DFT results

RaPb2P2 (R-3m) by r2SCAN+rVV10 → monolayer thickness excluding van der Waals radii 7.12 Å, layer strain upon isolation from the bulk -1.5 %, stacking period per layer in the parent crystal 9.70 Å, d_min (interlayer, atom to atom) 3.66 Å
YPSe4 (P-1) by r2SCAN+rVV10 → monolayer thickness excluding van der Waals radii 5.52 Å, stacking period per layer in the parent crystal 7.11 Å, d_min (interlayer, atom to atom) 3.65 Å
InSe2 (C2/m) by r2SCAN+rVV10 → monolayer thickness excluding van der Waals radii 8.07 Å, stacking period per layer in the parent crystal 11.00 Å, d_min (interlayer, atom to atom) 3.75 Å
C6H4Cl2N2NiS (Pmma) by r2SCAN+rVV10 → monolayer thickness excluding van der Waals radii 10.71 Å, layer strain upon isolation from the bulk 0.0 %, stacking period per layer in the parent crystal 8.71 Å, d_min (interlayer, atom to atom) 2.55 Å
CuZn(OH)3Cl (P2_1/m) by r2SCAN+rVV10 → monolayer thickness excluding van der Waals radii 3.89 Å, stacking period per layer in the parent crystal 5.66 Å, d_min (interlayer, atom to atom) 2.31 Å
BaSrRhIn (R3m) by r2SCAN+rVV10 → monolayer thickness excluding van der Waals radii 4.07 Å, layer strain upon isolation from the bulk 1.0 %, stacking period per layer in the parent crystal 8.33 Å, d_min (interlayer, atom to atom) 4.86 Å
P (P2/m) by r2SCAN+rVV10 → monolayer thickness excluding van der Waals radii 2.09 Å, stacking period per layer in the parent crystal 5.44 Å, d_min (interlayer, atom to atom) 3.38 Å
AsO2 (arsenic dioxide) (P2_1/m) by r2SCAN+rVV10 → monolayer thickness excluding van der Waals radii 3.06 Å, stacking period per layer in the parent crystal 5.31 Å, d_min (interlayer, atom to atom) 2.99 Å
BaGe2Br6 (C2/m) by r2SCAN+rVV10 → monolayer thickness excluding van der Waals radii 5.59 Å, stacking period per layer in the parent crystal 8.57 Å, d_min (interlayer, atom to atom) 3.17 Å
Ca2LaZn2Ge2 (R-3m) by r2SCAN+rVV10 → monolayer thickness excluding van der Waals radii 8.34 Å, layer strain upon isolation from the bulk 0.2 %, stacking period per layer in the parent crystal 11.84 Å, d_min (interlayer, atom to atom) 4.15 Å
MnGaBrCl4 (C2/m) by r2SCAN+U+rVV10 → monolayer thickness excluding van der Waals radii 3.78 Å, stacking period per layer in the parent crystal 5.99 Å, d_min (interlayer, atom to atom) 3.63 Å
Co3PtTe8 (C2/m) by r2SCAN+rVV10 → monolayer thickness excluding van der Waals radii 2.95 Å, stacking period per layer in the parent crystal 5.44 Å, d_min (interlayer, atom to atom) 3.45 Å
C2H4K2N2O5 (P2_1/c) by r2SCAN+rVV10 → monolayer thickness excluding van der Waals radii 7.89 Å, stacking period per layer in the parent crystal 7.27 Å, d_min (interlayer, atom to atom) 1.70 Å
C20H12FeN8Pd (P-1) by r2SCAN+rVV10 → monolayer thickness excluding van der Waals radii 14.37 Å, stacking period per layer in the parent crystal 9.06 Å, d_min (interlayer, atom to atom) 2.58 Å
CdTc2O8 (P-3m1) by r2SCAN+rVV10 → monolayer thickness excluding van der Waals radii 7.05 Å, layer strain upon isolation from the bulk -2.5 %, stacking period per layer in the parent crystal 4.94 Å, d_min (interlayer, atom to atom) 3.11 Å
Ba6PtAs2 (C2/m) by r2SCAN+rVV10 → monolayer thickness excluding van der Waals radii 3.59 Å, stacking period per layer in the parent crystal 7.86 Å, d_min (interlayer, atom to atom) 5.14 Å
PdTiSe2 (C2/m) by r2SCAN+rVV10 → monolayer thickness excluding van der Waals radii 5.92 Å, stacking period per layer in the parent crystal 7.55 Å, d_min (interlayer, atom to atom) 3.63 Å
ZrCl3 (zirconium(III) chloride) (C2/m) by r2SCAN+rVV10 → monolayer thickness excluding van der Waals radii 3.37 Å, stacking period per layer in the parent crystal 6.07 Å, d_min (interlayer, atom to atom) 3.52 Å
LaScC (Pmmn) by r2SCAN+rVV10 → monolayer thickness excluding van der Waals radii 5.45 Å, stacking period per layer in the parent crystal 8.43 Å, d_min (interlayer, atom to atom) 4.21 Å
TiNbS4 (P2/m) by r2SCAN+rVV10 → monolayer thickness excluding van der Waals radii 2.98 Å, layer strain upon isolation from the bulk 0.0 %, stacking period per layer in the parent crystal 6.00 Å, d_min (interlayer, atom to atom) 3.60 Å
Y2Br5 (P2_1/m) by r2SCAN+rVV10 → monolayer thickness excluding van der Waals radii 5.09 Å, stacking period per layer in the parent crystal 6.82 Å, d_min (interlayer, atom to atom) 3.73 Å
Nb2PdSe4S2 (C2/m) by r2SCAN+rVV10 → monolayer thickness excluding van der Waals radii 3.89 Å, stacking period per layer in the parent crystal 6.16 Å, d_min (interlayer, atom to atom) 3.48 Å
Ta2PtSe4S2 (C2/m) by r2SCAN+rVV10 → monolayer thickness excluding van der Waals radii 3.51 Å, stacking period per layer in the parent crystal 6.08 Å, d_min (interlayer, atom to atom) 3.57 Å
Cu2MoO4(SeO3) (P2_1/c) by r2SCAN+rVV10 → monolayer thickness excluding van der Waals radii 9.32 Å, stacking period per layer in the parent crystal 7.79 Å, d_min (interlayer, atom to atom) 2.64 Å